Relaxed structures from a DFT study of Be on Ga's site at the As core of the Lomer edge dislocation in GaAs (F-43m)

They can include metastable forms and reference structures, such as a clean host or a free molecule. Learned potentials proposed many of the starting structures, and made any amorphous part.

The defect in the dipole's cell (As280BeGa279, charge -1), relaxed in r2SCAN:
560
Lattice="19.9079 -20.1493 -2.0116 19.9108 20.1493 1.9971 0 0 16.0337" pbc="T T T"
Ga 19.939 -18.003 -0.013
As 22.039 -16.565 -0.009
As 18.059 -16.52 -0.013
Ga 20.439 -12.252 -0.008
Ga 24.433 -12.282 -0.01
Ga 16.544 -12.147 -0.008
Ga 12.632 -11.983 -0.007
As 26.513 -10.881 -0.01
As 18.531 -10.756 -0.007
As 22.453 -10.812 -0.009
As 10.616 -10.676 -0.004
As 14.638 -10.68 -0.006
Ga 8.631 -6.676 -0.003
Ga 12.597 -6.675 -0.005
Ga 16.498 -6.565 -0.006
Ga 20.371 -6.475 -0.008
Ga 24.387 -6.464 -0.01
Ga 28.485 -6.365 -0.011
Ga 32.581 -6.369 -0.012
As 10.614 -5.363 -0.004
As 6.726 -5.224 -0.003
As 14.503 -5.224 -0.005
As 18.356 -5.038 -0.007
As 22.322 -5.027 -0.009
As 26.365 -4.971 -0.01
As 34.687 -4.969 -0.012
As 30.535 -4.843 -0.012
Ga 9.395 -1.237 -0.004
Ga 11.831 -1.238 -0.004
Ga 5.544 -0.821 -0.002
Ga 15.678 -0.821 -0.007
Ga 1.521 -0.739 -0.001
Ga 19.694 -0.742 -0.007
Ga 23.735 -0.698 -0.009
Ga 37.259 -0.667 -0.014
Ga 27.84 -0.615 -0.01
Be 33.116 -0.645 -0.012
As 32.824 -1.941 1.871
Ga 35.91 2.174 1.936
Ga 32.27 2.639 1.945
As 19.544 -19.404 1.993
Ga 18.285 -15.105 1.989
Ga 22.254 -15.142 1.994
As 20.323 -13.676 1.995
As 24.345 -13.736 1.994
As 16.473 -13.524 1.996
Ga 18.531 -9.362 1.997
Ga 22.457 -9.366 1.995
Ga 26.506 -9.389 1.994
Ga 30.528 -9.397 1.993
Ga 10.615 -9.334 2
Ga 14.627 -9.335 1.998
As 8.606 -8.018 2.001
As 12.624 -8.017 1.999
As 16.578 -7.934 1.998
As 20.471 -7.9 1.996
As 24.467 -7.927 1.994
As 28.516 -7.871 1.991
Ga 10.614 -4.03 2
Ga 6.841 -3.862 2.001
Ga 14.386 -3.863 1.999
Ga 18.162 -3.625 1.997
Ga 22.137 -3.595 1.995
Ga 26.241 -3.511 1.993
Ga 34.777 -3.481 1.975
Ga 30.608 -3.326 1.984
As 8.789 -2.512 2
As 12.438 -2.513 2
As 5.115 -2.215 2.002
As 16.111 -2.214 1.998
As 20.051 -2.148 1.997
As 24.065 -2.119 1.995
As 36.972 -2.114 1.983
As 28.244 -2.025 1.99
Ga 8.179 1.91 2.001
Ga 13.049 1.911 1.998
Ga 4.047 2.099 2.002
Ga 17.181 2.099 1.997
Ga 21.196 2.146 1.996
Ga 25.136 2.202 1.993
Ga 28.81 2.664 1.973
As 10.615 3.107 2
As 6.237 3.468 2.001
As 14.992 3.467 1.998
As 19.099 3.584 1.997
As 23.073 3.636 1.996
As 26.785 3.921 1.989
As 34.281 3.919 1.989
As 30.546 4.257 1.983
Ga 8.602 7.721 2.001
Ga 12.634 7.721 1.999
Ga 16.709 7.867 1.998
Ga 20.701 7.901 1.996
Ga 24.598 8.005 1.994
Ga 28.513 8.165 1.993
As 10.618 9.245 2
As 14.63 9.267 1.999
As 18.687 9.338 1.998
As 22.611 9.395 1.995
As 26.505 9.468 1.995
Ga 24.641 13.586 1.995
Ga 16.753 13.689 1.999
Ga 20.766 13.677 1.997
As 18.817 15.124 1.997
As 22.783 15.111 1.996
Ga 33.209 -0.646 3.942
Ga 19.941 -18.006 3.998
As 22.038 -16.566 3.999
As 18.064 -16.516 3.998
Ga 20.438 -12.253 3.999
Ga 24.432 -12.282 3.999
Ga 16.544 -12.147 4
Ga 12.631 -11.985 4.001
As 26.512 -10.882 3.997
As 18.53 -10.756 4.001
As 22.452 -10.813 3.999
As 10.616 -10.677 4.004
As 14.637 -10.681 4.002
Ga 8.631 -6.676 4.005
Ga 12.597 -6.676 4.003
Ga 16.498 -6.565 4.003
Ga 20.37 -6.476 4
Ga 24.385 -6.465 3.998
Ga 28.482 -6.367 3.993
Ga 32.581 -6.37 3.996
As 10.614 -5.363 4.004
As 6.725 -5.225 4.005
As 14.503 -5.225 4.003
As 18.355 -5.038 4.001
As 22.321 -5.028 4
As 26.363 -4.972 3.996
As 34.682 -4.958 3.981
As 30.533 -4.843 3.983
Ga 9.396 -1.237 4.004
Ga 11.831 -1.238 4.004
Ga 5.546 -0.822 4.006
Ga 15.678 -0.821 4.002
Ga 1.529 -0.741 4.006
Ga 19.694 -0.742 4
Ga 23.734 -0.698 3.998
Ga 37.302 -0.697 3.985
Ga 27.832 -0.624 3.989
As 7.746 0.529 4.006
As 13.48 0.53 4.003
As 3.671 0.694 4.007
As 17.555 0.695 4.001
As 21.588 0.745 4
As 25.628 0.815 3.999
As 35.411 0.819 3.976
As 29.29 1.343 3.993
As 31.776 1.343 3.988
Ga 10.616 4.634 4.004
Ga 6.401 4.911 4.005
Ga 14.831 4.911 4.003
Ga 18.885 5.009 4.001
Ga 22.853 5.052 3.999
Ga 26.687 5.297 3.992
Ga 34.371 5.294 3.987
Ga 30.535 5.559 3.985
As 8.581 6.214 4.005
As 12.651 6.214 4.004
As 16.795 6.412 4.002
As 20.815 6.477 4.001
As 24.671 6.625 3.997
As 28.525 6.826 3.993
As 32.537 6.832 3.994
Ga 14.639 10.76 4.003
Ga 18.683 10.786 4.002
Ga 22.61 10.79 3.999
Ga 26.515 10.814 3.999
As 16.674 12.224 4.002
As 24.563 12.215 3.999
As 12.631 12.277 4.004
As 20.669 12.25 4.001
Ga 22.973 16.526 4
Ga 18.993 16.563 3.999
As 21.084 18.001 4
As 19.546 -19.405 6.005
Ga 18.285 -15.104 6.005
Ga 22.254 -15.143 6.004
As 20.324 -13.676 6.004
As 24.344 -13.737 6.003
As 16.474 -13.521 6.007
Ga 18.53 -9.363 6.006
Ga 22.456 -9.367 6.003
Ga 26.505 -9.39 6.001
Ga 30.527 -9.399 6.001
Ga 10.615 -9.336 6.009
Ga 14.626 -9.337 6.007
As 8.606 -8.019 6.009
As 12.623 -8.019 6.007
As 16.577 -7.935 6.007
As 20.47 -7.901 6.005
As 24.466 -7.928 6.002
As 28.515 -7.87 5.998
Ga 10.614 -4.03 6.008
Ga 6.842 -3.863 6.009
Ga 14.386 -3.863 6.008
Ga 18.162 -3.625 6.005
Ga 22.135 -3.595 6.004
Ga 26.231 -3.518 6.001
Ga 34.819 -3.519 5.995
Ga 30.541 -3.364 5.996
As 8.79 -2.512 6.008
As 12.438 -2.513 6.008
As 5.117 -2.215 6.011
As 16.11 -2.214 6.006
As 20.05 -2.148 6.005
As 24.063 -2.118 6.003
As 36.982 -2.115 5.996
As 28.231 -2.023 6
As 32.823 -2.018 5.986
Ga 8.179 1.91 6.01
Ga 13.048 1.911 6.007
Ga 4.047 2.098 6.011
Ga 17.18 2.099 6.005
Ga 21.194 2.146 6.004
Ga 25.133 2.202 6.002
Ga 35.913 2.194 5.985
Ga 28.797 2.677 5.997
Ga 32.26 2.673 5.994
As 10.615 3.107 6.008
As 6.237 3.468 6.01
As 14.992 3.467 6.007
As 19.098 3.584 6.006
As 23.07 3.636 6.005
As 26.774 3.93 6.001
As 34.281 3.93 5.999
As 30.529 4.274 6
Ga 8.601 7.72 6.009
Ga 12.634 7.72 6.008
Ga 16.709 7.867 6.006
Ga 20.702 7.901 6.005
Ga 24.599 8.004 6.001
Ga 28.515 8.162 5.998
As 10.617 9.244 6.008
As 14.63 9.266 6.007
As 18.687 9.338 6.006
As 22.612 9.394 6.003
As 26.507 9.465 6.001
Ga 24.641 13.585 6.003
Ga 16.751 13.694 6.001
Ga 20.766 13.677 6.005
As 18.817 15.126 6.003
As 22.783 15.111 6.004
Ga 19.941 -18.007 8.013
As 22.038 -16.566 8.009
As 18.064 -16.516 8.012
Ga 20.438 -12.254 8.01
Ga 24.433 -12.282 8.007
Ga 16.544 -12.147 8.013
Ga 12.631 -11.985 8.014
As 26.512 -10.881 8.006
As 18.53 -10.756 8.011
As 22.452 -10.813 8.008
As 10.616 -10.677 8.014
As 14.637 -10.681 8.012
Ga 8.631 -6.676 8.013
Ga 12.597 -6.676 8.011
Ga 16.498 -6.565 8.011
Ga 20.369 -6.476 8.008
Ga 24.383 -6.467 8.007
Ga 28.475 -6.376 8.006
Ga 32.581 -6.378 8.005
As 10.614 -5.363 8.012
As 6.726 -5.224 8.013
As 14.503 -5.225 8.011
As 18.355 -5.038 8.009
As 22.32 -5.028 8.008
As 26.361 -4.974 8.006
As 34.689 -4.972 8.004
As 30.527 -4.853 8.005
Ga 9.396 -1.237 8.012
Ga 11.831 -1.238 8.013
Ga 5.547 -0.822 8.015
Ga 15.678 -0.821 8.01
Ga 1.531 -0.743 8.016
Ga 19.694 -0.742 8.009
Ga 23.733 -0.699 8.008
Ga 37.311 -0.701 8.003
Ga 27.828 -0.625 8.007
Ga 33.225 -0.627 8.004
As 7.746 0.529 8.014
As 13.48 0.53 8.011
As 3.671 0.694 8.016
As 17.555 0.695 8.009
As 21.588 0.745 8.009
As 25.627 0.816 8.008
As 35.421 0.818 8.003
As 29.285 1.344 8.006
As 31.771 1.344 8.005
Ga 10.616 4.634 8.013
Ga 6.401 4.911 8.014
Ga 14.831 4.911 8.011
Ga 18.884 5.009 8.01
Ga 22.852 5.052 8.009
Ga 26.682 5.301 8.007
Ga 34.372 5.298 8.005
Ga 30.529 5.571 8.006
As 8.58 6.214 8.013
As 12.651 6.214 8.012
As 16.795 6.412 8.011
As 20.814 6.477 8.01
As 24.667 6.628 8.007
As 28.519 6.833 8.007
As 32.537 6.834 8.005
Ga 14.64 10.759 8.011
Ga 18.682 10.788 8.009
Ga 22.61 10.789 8.008
Ga 26.516 10.81 8.007
As 16.673 12.228 8.007
As 24.565 12.213 8.007
As 12.63 12.276 8.01
As 20.669 12.25 8.009
Ga 22.975 16.525 8.008
Ga 19.001 16.557 8.008
As 21.087 18.001 8.008
As 19.544 -19.405 10.017
Ga 18.284 -15.106 10.021
Ga 22.254 -15.142 10.014
As 20.323 -13.676 10.014
As 24.345 -13.736 10.011
As 16.473 -13.524 10.017
Ga 18.53 -9.362 10.015
Ga 22.457 -9.366 10.012
Ga 26.505 -9.39 10.012
Ga 30.527 -9.399 10.01
Ga 10.615 -9.334 10.017
Ga 14.626 -9.335 10.016
As 8.606 -8.018 10.018
As 12.624 -8.017 10.016
As 16.578 -7.934 10.015
As 20.471 -7.9 10.013
As 24.466 -7.928 10.012
As 28.515 -7.871 10.013
Ga 10.614 -4.03 10.017
Ga 6.842 -3.863 10.018
Ga 14.386 -3.863 10.016
Ga 18.162 -3.625 10.013
Ga 22.135 -3.595 10.012
Ga 26.231 -3.518 10.012
Ga 34.819 -3.519 10.014
Ga 30.541 -3.364 10.014
As 8.789 -2.512 10.017
As 12.438 -2.513 10.017
As 5.117 -2.215 10.019
As 16.11 -2.214 10.014
As 20.05 -2.148 10.014
As 24.063 -2.118 10.013
As 36.982 -2.115 10.011
As 28.231 -2.023 10.013
As 32.823 -2.018 10.023
Ga 8.178 1.91 10.019
Ga 13.048 1.911 10.015
Ga 4.047 2.098 10.021
Ga 17.18 2.099 10.014
Ga 21.194 2.145 10.013
Ga 25.133 2.202 10.014
Ga 35.913 2.193 10.021
Ga 28.797 2.676 10.015
Ga 32.26 2.673 10.017
As 10.615 3.107 10.017
As 6.237 3.468 10.018
As 14.992 3.467 10.015
As 19.098 3.584 10.014
As 23.071 3.636 10.013
As 26.774 3.929 10.012
As 34.281 3.93 10.01
As 30.529 4.274 10.012
Ga 8.601 7.72 10.018
Ga 12.634 7.72 10.016
Ga 16.709 7.868 10.015
Ga 20.7 7.902 10.014
Ga 24.598 8.004 10.013
Ga 28.515 8.162 10.015
As 10.617 9.245 10.017
As 14.63 9.267 10.016
As 18.686 9.341 10.015
As 22.611 9.395 10.013
As 26.507 9.465 10.013
Ga 24.642 13.585 10.011
Ga 16.758 13.684 10.015
Ga 20.768 13.676 10.014
As 18.819 15.124 10.014
As 22.784 15.111 10.013
Ga 19.939 -18.003 12.023
As 22.039 -16.565 12.017
As 18.058 -16.52 12.022
Ga 20.439 -12.252 12.018
Ga 24.433 -12.282 12.016
Ga 16.544 -12.147 12.021
Ga 12.632 -11.983 12.022
As 26.513 -10.881 12.015
As 18.53 -10.756 12.019
As 22.453 -10.812 12.016
As 10.616 -10.675 12.021
As 14.638 -10.68 12.019
Ga 8.631 -6.676 12.022
Ga 12.597 -6.675 12.02
Ga 16.498 -6.565 12.019
Ga 20.37 -6.476 12.017
Ga 24.385 -6.465 12.016
Ga 28.481 -6.368 12.018
Ga 32.581 -6.37 12.014
As 10.614 -5.363 12.021
As 6.725 -5.224 12.022
As 14.503 -5.224 12.02
As 18.356 -5.038 12.018
As 22.321 -5.027 12.017
As 26.363 -4.972 12.017
As 34.682 -4.958 12.028
As 30.533 -4.843 12.027
Ga 9.396 -1.237 12.021
Ga 11.831 -1.238 12.021
Ga 5.546 -0.822 12.024
Ga 15.678 -0.821 12.019
Ga 1.529 -0.741 12.026
Ga 19.694 -0.742 12.018
Ga 23.734 -0.699 12.018
Ga 37.302 -0.697 12.021
Ga 27.832 -0.624 12.024
As 7.746 0.529 12.023
As 13.48 0.529 12.019
As 3.671 0.694 12.025
As 17.555 0.695 12.018
As 21.588 0.744 12.017
As 25.628 0.815 12.018
As 35.411 0.819 12.029
As 29.29 1.343 12.019
As 31.776 1.342 12.023
Ga 10.616 4.634 12.021
Ga 6.401 4.911 12.023
Ga 14.831 4.911 12.019
Ga 18.885 5.009 12.018
Ga 22.853 5.052 12.018
Ga 26.687 5.297 12.021
Ga 34.371 5.293 12.022
Ga 30.535 5.56 12.026
As 8.581 6.214 12.022
As 12.651 6.214 12.02
As 16.795 6.412 12.019
As 20.814 6.477 12.017
As 24.671 6.626 12.018
As 28.525 6.826 12.019
As 32.537 6.831 12.016
Ga 14.64 10.759 12.021
Ga 18.682 10.788 12.02
Ga 22.609 10.79 12.017
Ga 26.515 10.814 12.016
As 16.673 12.228 12.024
As 24.563 12.216 12.016
As 12.63 12.276 12.022
As 20.668 12.251 12.019
Ga 22.975 16.525 12.017
Ga 19.001 16.556 12.02
As 21.087 18.001 12.018
Ga 33.21 -0.647 12.066
As 19.533 -19.406 14.022
Ga 18.289 -15.103 14.022
Ga 22.255 -15.141 14.021
As 20.326 -13.674 14.021
As 24.346 -13.736 14.02
As 16.473 -13.524 14.023
Ga 18.531 -9.362 14.023
Ga 22.457 -9.366 14.02
Ga 26.506 -9.389 14.02
Ga 30.528 -9.397 14.018
Ga 10.615 -9.333 14.025
Ga 14.627 -9.335 14.024
As 8.606 -8.018 14.026
As 12.624 -8.017 14.024
As 16.578 -7.934 14.023
As 20.471 -7.9 14.021
As 24.467 -7.927 14.02
As 28.516 -7.87 14.021
Ga 10.614 -4.03 14.025
Ga 6.841 -3.862 14.026
Ga 14.386 -3.863 14.024
Ga 18.162 -3.625 14.022
Ga 22.137 -3.595 14.021
Ga 26.241 -3.511 14.02
Ga 34.777 -3.481 14.034
Ga 30.608 -3.327 14.026
As 8.789 -2.512 14.025
As 12.438 -2.513 14.025
As 5.115 -2.215 14.028
As 16.111 -2.214 14.023
As 20.051 -2.148 14.022
As 24.065 -2.119 14.021
As 36.972 -2.114 14.023
As 28.244 -2.025 14.023
Ga 8.179 1.91 14.027
Ga 13.049 1.911 14.024
Ga 4.047 2.099 14.03
Ga 17.181 2.099 14.022
Ga 21.195 2.146 14.022
Ga 25.136 2.203 14.024
Ga 28.81 2.664 14.039
As 10.615 3.107 14.025
As 6.237 3.468 14.027
As 14.992 3.467 14.024
As 19.099 3.584 14.022
As 23.073 3.636 14.022
As 26.785 3.921 14.024
As 34.281 3.919 14.02
As 30.546 4.257 14.029
Ga 8.601 7.72 14.026
Ga 12.634 7.72 14.025
Ga 16.709 7.867 14.023
Ga 20.701 7.901 14.022
Ga 24.598 8.005 14.021
Ga 28.513 8.165 14.02
As 10.617 9.244 14.026
As 14.63 9.267 14.024
As 18.687 9.338 14.023
As 22.611 9.395 14.021
As 26.505 9.468 14.02
Ga 24.641 13.586 14.02
Ga 16.751 13.694 14.03
Ga 20.766 13.677 14.023
As 18.817 15.126 14.026
As 22.782 15.111 14.022
As 32.824 -1.941 14.139
Ga 35.909 2.174 14.069
Ga 32.269 2.639 14.065
As 7.745 0.529 16.031
As 13.48 0.529 16.028
As 3.668 0.694 16.033
As 17.555 0.695 16.026
As 21.588 0.744 16.025
As 25.629 0.813 16.025
As 35.311 0.773 16.02
As 31.846 1.22 16.022
As 29.339 1.316 16.023
Ga 10.616 4.634 16.029
Ga 6.402 4.911 16.031
Ga 14.831 4.911 16.028
Ga 18.885 5.009 16.026
Ga 22.853 5.052 16.025
Ga 26.684 5.299 16.024
Ga 34.37 5.293 16.021
Ga 30.53 5.568 16.023
As 8.582 6.215 16.03
As 12.651 6.214 16.029
As 16.795 6.412 16.028
As 20.814 6.477 16.026
As 24.669 6.627 16.024
As 28.52 6.831 16.023
As 32.537 6.833 16.021
Ga 14.639 10.76 16.028
Ga 18.683 10.786 16.027
Ga 22.61 10.79 16.025
Ga 26.515 10.814 16.024
As 16.674 12.224 16.029
As 24.563 12.216 16.024
As 12.631 12.277 16.029
As 20.668 12.25 16.027
Ga 22.973 16.526 16.026
Ga 18.992 16.563 16.03
As 21.084 18.001 16.027
